DFT results

DFT-HSE06 run on BiSbTe3 (space group P2/m), interstitial Cr (Cr_i), alloy with ordered site occupancies (remark: an unsure finite-size correction; a lower state may be missing; a charge may not be stable; this method missed its lab check on levels) finished: zero phonon line (electron capture at charge +2) = 0.33 eV, relaxation energy (electron capture at charge +2) = 0.14 eV, mean phonon energy (electron capture at charge +2) = 11 meV, lower bound on the Huang Rhys factor (electron capture at charge +2) = 12.6, classical barrier to nonradiative capture (electron capture at charge +2) = 0.06 eV